Simulation summary

HSE06 gives Ba1 Ca1 N1 Sb1 Sr1 (Pmmm, #47) (remark: doubtful: it includes the strain energy of another functional's geometry) an enthalpy of mixing ΔH_mix from the P4/mmm end members SrCa2NSb and SrBa2NSb of 37.46 meV per atom.